First-principles data

Q: What does PBE0-D3(BJ)/SMD//B3LYP-D4 give for the aqueous cleavage of the Ge-S bond of Ge(OH)3-SGeH3 (a cluster model of sulfur-passivated germanium) by HCl (3 extra explicit H2O, [preassociated etchant] = 1 M, associative mechanism) (remark: this method missed its lab check)?
A: The free energy of activation ΔG<sub>act</sub> (25 °C, max. rise from reactants or any prior minimum) is 73.4 kJ/mol and the log10(k<sub>Eyring</sub>/s⁻¹) per bond at 25 °C with 1 mol/L pre-associated etchant is -0.1.

Task: estimate the LC-ωPBE-D3(BJ)/SMD//B3LYP-D4 result for the Si–Br bond-breaking reaction of SiH(SiH<sub>3</sub>)<sub>2</sub>–Br, a cluster model for Si following halogen-based etching, with HF<sub>2</sub>⁻(aq) (plus 3 explicit H2O, etchant conc. 1 M, proceeding associatively) (remark: this method missed its lab check).
Answer: free energy of activation ΔG<sub>act</sub> (25 °C, max. rise from reactants or any prior minimum) 66.9 kJ/mol and log₁₀(k<sub>TST</sub>/s⁻¹) per bond (25 °C, [etchant] = 1 M) 1.1

Q: What does B2GP-PLYP-D3(BJ)//ωB97X-D3(BJ) give for F-atom loss on electron ionization of gaseous InF<sub>3</sub> (products: InF<sub>2</sub>⁺ + F + 2 e⁻) (remark: not checked against measurements)?
A: The thermochemical threshold at 0 K is 13.35 eV.

Task: estimate the r2SCAN+rVV10//rev-vdW-DF2 result for the breakup of adsorbed Al(N(CH<sub>3</sub>)<sub>2</sub>)Cl into surface-bound AlCl and N(CH<sub>3</sub>)<sub>2</sub> fragments on the Al/Rh-terminated (110) face of RhAl (remark: the same calculation in rev-vdW-DF2 missed its lab check).
Answer: activation barrier relative to the adsorbed reactant 0.65 eV

Task: estimate the optB88-vdW//rev-vdW-DF2 result for an adlayer of Cp on Si-terminated Mo<sub>3</sub>Si(110) (surface cell area 2.03 nm²) (remark: not checked against measurements).
Answer: mean energy of formation per adsorbate from CH<sub>4</sub>(g) and H<sub>2</sub>(g) at 3.9 per nm² 5.48 eV, mean energy of formation per adsorbate from CH<sub>4</sub>(g) and H<sub>2</sub>(g) at 4.4 per nm² 5.57 eV, mean energy of formation per adsorbate from CH<sub>4</sub>(g) and H<sub>2</sub>(g) at 4.9 per nm² 5.76 eV and mean energy of formation per adsorbate from CH<sub>4</sub>(g) and H<sub>2</sub>(g) at 5.9 per nm² 6.02 eV

Q: What does HSE06 hybrid DFT give for the P21/c monoclinic phase of HfO<sub>2</sub> with Lu dopants on 6.25% of cation sites and Nb co-dopants on 6.25% (fully relaxed, single Hf<sub>28</sub>Lu<sub>2</sub>Nb<sub>2</sub>O<sub>64</sub> SQS) (remark: not checked against measurements)?
A: The calculated E<sub>gap</sub> (counting any defect levels) is 4.6 eV.

Q: What does PBE0-D3(BJ)//ωB97X-D3(BJ) give for the gas-phase dissociative ionization e⁻ + SiH2(thf) → SiH(thf)⁺ + H + 2 e⁻ (thf: tetrahydrofuran) (remark: not checked against measurements)?
A: The thermochemical threshold at 0 K is 8.92 eV.

Q: What does RPBE//r2SCAN+rVV10 give for an inhibitor layer of 1,2,4-triazole (bound by triazole → C2H3N3*) on clean (110) facet of Mo (1.54 nm² supercell) (remark: r2SCAN+rVV10 missed its lab check on layers' densities and losses)?
A: The reaction energy per added molecule from 0 to 0.7 per nm² is -3.01 eV, the reaction energy per added molecule from 0.7 to 1.3 per nm² is -3.04 eV, the reaction energy per added molecule from 1.3 to 2 per nm² is -3.33 eV, the reaction energy per added molecule from 2 to 2.6 per nm² is -2.75 eV and the reaction energy per added molecule from 2.6 to 3.3 per nm² is -0.51 eV.

Task: estimate the r2SCAN ΔSCF on r2SCAN+rVV10 geometries result for an O atom (in ClHHfO; bonded to H and Hf, and to Hf of the surface) of the adsorbed product of the step (O)2HfCl2* + H2O → (O)2HfCl(OH)* + HCl (earlier: HfCl4 binds at O-H and loses Cl as HCl, then the grafted group loses Cl as HCl to another O-H) on HfO<sub>2</sub>(-111) (monoclinic, hydroxylated, 2.3 terminal OH nm⁻² + 2.3 bridging OH nm⁻²) (0.76 nm⁻² coverage) (remark: not checked against measurements; the product may have lower forms).
Answer: O 1s binding energy shift relative to O bonded to 2 H in gas-phase H<sub>2</sub>O -2.48 eV, O 1s CLS in the initial-state approximation, relative to O bonded to 2 H in an isolated H<sub>2</sub>O molecule 0.82 eV and O 1s final-state shift (screening part only) vs. O bonded to 2 H in H<sub>2</sub>O(g) -3.30 eV

Q: What does r2SCAN-D4//ωB97X-D3(BJ) give for gaseous Co(CO)2(NO)(PH3) (name: dicarbonyl(nitrosyl)(phosphine)cobalt) (remark: not checked against measurements)?
A: The ionisation energy (vertical) is 8.11 eV, the adiabatic ionization energy (AIE) is 8.03 eV, the adiabatic electron affinity (EA_a) is 0.96 eV and the vertical detachment energy (VDE) of the anion is 1.60 eV.

Q: What does RPBE//rev-vdW-DF2 give for Si<sub>3</sub>H<sub>8</sub>* → SiH<sub>3</sub>SiHSiH<sub>3</sub>* + H* on the Si-terminated (10-11) surface of hexagonal MoSi<sub>2</sub> (remark: not checked against measurements)?
A: The ΔE<sub>rxn</sub> (species adsorbed separately) is -0.77 eV.

Task: estimate the transition-state theory on r2SCAN+rVV10 result for the ligand transfer F* + SiCl4 → Cl* + SiFCl3, which hands Cl to a top Ti atom (originally bonded to 4 O and 2 F) on fluorinated anatase TiO<sub>2</sub>(101) (10.3 F nm⁻²) (1.16 nm² surface cell) (remark: this method missed its lab check on barriers).
Answer: common logarithm of the reaction frequency per free site in s⁻¹ at 150 °C, gas supplied at 1 Torr -12.0, common logarithm of the reaction frequency per free site in s⁻¹ at 250 °C, gas supplied at 1 Torr -9.6, common logarithm of the reaction frequency per free site in s⁻¹ at 350 °C, gas supplied at 1 Torr -7.9, log10 k<sub>ads</sub>→TS (s⁻¹) at 150 °C, adsorbed state as reactant -4.7, log10 k<sub>ads</sub>→TS (s⁻¹) at 250 °C, adsorbed state as reactant -1.6 and log10 k<sub>ads</sub>→TS (s⁻¹) at 350 °C, adsorbed state as reactant 0.5

Task: estimate the r2SCAN+rVV10//rev-vdW-DF2 result for the elementary step RuCl2(CO)3* → RuCl2(CO)2* + CO* on Ru(0001) at an H precoverage of 9.8 nm⁻² (surface cell area 1.02 nm²) (remark: the same calculation in rev-vdW-DF2 missed its lab check on clean surfaces' barriers).
Answer: activation barrier relative to the adsorbed reactant 0.11 eV, transition-state level on the energy profile, with the gas-phase reactant as zero -4.00 eV and ΔΔE_TS (covered − clean, each vs. gas phase) 1.22 eV

Task: estimate the LAK on r2SCAN geometries result for a Ga atom (neighbours O at 1.82, 1.87 and 1.90 Å; H at 1.73 Å; nearest metal Ga at 2.59 Å; 1.63 Å from the defect) at an O vacancy holding one H (charge 0; as H on metal; the missing O was bonded to 2 Ga and 1 Zn; nearest metals Ga at 1.6 Å, Ga at 1.9 Å, Zn at 2.2 Å, Ga at 3.2 Å and Ga at 3.3 Å) in a-In–Ga–Zn–O with cation ratio In:Ga:Zn = 1:3:2 (remark: not checked against measurements; a learned potential made the glass; the isotropic part lacks core polarization; this form is never the stable one in HSE06).
Answer: isotropic average Tr(A)/3 of the ⁶⁹Ga hyperfine tensor 101 MHz, smallest-magnitude principal value of the ⁶⁹Ga hyperfine tensor 70.0 MHz, gallium-69 principal hyperfine parameter A of intermediate magnitude 72.0 MHz and ⁶⁹Ga hyperfine tensor eigenvalue of greatest magnitude 163 MHz

Q: What does r2SCAN meta-GGA give for an O atom (bonded to 2 Ga and 1 Zn; 3.81 Å from the defect) at interstitial H (charge +1; as a hydroxyl; nearest metals Ga at 2.2 Å, Ga at 2.3 Å, Ga at 2.6 Å, Ga at 2.8 Å and Ga at 3.4 Å) in amorphous ternary oxide containing gallium and zinc in a mole ratio of 2 to 1 (remark: such values missed their lab check; a learned potential made the glass)?
A: The nuclear quadrupole coupling constant C_Q of ¹⁷O is 4.87 MHz and the η (EFG) is 0.44.

Q: What does PBE0-D3(BJ)//ωB97X-D3(BJ) give for dissociative ionization of gaseous TaO(OH)<sub>2</sub> by electron impact to give TaO(OH) + OH⁺ + 2 e⁻ (remark: not checked against measurements)?
A: The thermochemical threshold at 0 K is 18.44 eV.

Q: What does r2SCAN+rVV10 give for InMe3 adsorbed on bare β-Si3N4(0001) (coverage 0.67 per nm², intact) (remark: partly dissociated, with a bond stretched by over 18%; the surface is metastable, as it has a lower form; at best metastable, as a reacted form is lower in r2SCAN+rVV10)?
A: The Bader charge on the adsorbate (net, positive for electron loss) is -0.02 e and the vacuum level shift upon adsorption is -0.73 eV.

Task: estimate the DFT (PBEsol) result for PtY<sub>2</sub> (Pnma, #62) (r2SCAN-optimized geometry with lattice parameters b < a < c).
Answer: resistivity–mean free path product for transport along a, constant-λ approximation 35.0 ×10⁻¹⁶ Ω m², ρλ along the b axis at constant λ 14.3 ×10⁻¹⁶ Ω m², resistivity–mean free path product for transport along c, constant-λ approximation 21.6 ×10⁻¹⁶ Ω m² and ρ<sub>0λ</sub> from the directionally averaged conductivity in the constant-mean-free-path approximation 20.7 ×10⁻¹⁶ Ω m²

Q: What does ωB97X-D3(BJ) give for gaseous BHBr⁻ (singlet, anion of: bromohydridoboron)?
A: The net atomic charge of boron in the Hirshfeld scheme is -0.45 e, the net atomic charge of hydrogen in the Hirshfeld scheme is -0.15 e and the net atomic charge of bromine in the Hirshfeld scheme is -0.40 e.

Q: What does LAK on r2SCAN geometries give for an O atom (neighbours Ga at 1.82 Å (which has 3 O), In at 2.15 Å (5 O), In at 2.24 Å (6 O), In at 2.37 Å (6 O); 4.18 Å from the defect) at an O vacancy holding one H (charge 0; as H on metal; the missing O was bonded to 3 In and 1 Ga; nearest metals In at 2.1 Å, In at 2.4 Å, Ga at 2.6 Å, In at 3.0 Å and In at 3.0 Å) in a-In–Ga–Zn–O with cation ratio In:Ga:Zn = 4:1:1 (remark: a learned potential made the glass; this form is never the stable one in HSE06)?
A: The spin-up minus spin-down s-electron count in the atomic PAW sphere is 0.004 electrons and the p-electron spin moment of the atom within its PAW sphere is 0.055 electrons.

Task: estimate the scalar-relativistic CCSD(T) result for the titanium–vanadium neutral-atom pair in isolation (lowest state identified, atoms colliding head-on, vs. initial relative kinetic energy) (remark: not checked against measurements; less sure, as one determinant describes the pair poorly).
Answer: closest-approach distance at 1 eV 1.510 Å and closest-approach distance at 3 eV 1.435 Å

Task: estimate the B3LYP-D4/C-PCM result for the first transition state in the aqueous cleavage of the Si-N bond of Si(OH)3-N(CH3)2 (a cluster model of SiCN) by acid hydrolysis with H3O⁺ (3 further explicit waters, etchant at 1 mol/L, associative path; at this point: Si-O forms).
Answer: Si(central)–N(leaving) bond length 1.898 Å, imaginary frequency (absolute value) 127 cm-1, silicon–oxygen separation along the forming bond 2.253 Å and attack angle relative to the bond to the leaving group 176 °

Q: What does DD-RSH-CAM give for P at the As position (PAs) in aluminum arsenide?
A: The only stable charge state q is 0.00 e.

Q: What does ωB97X-D3(BJ) give for the TS of the protolysis NbBr<sub>5</sub>(g) + HCOOH(g) → Nb(HCOO)Br<sub>4</sub>(g) + HBr(g) (singlet PES)?
A: The interatomic distance R(H-Br) of the incipient bond is 1.43 Å and the Mayer bond order between the bond-forming H and Br atoms is 0.95.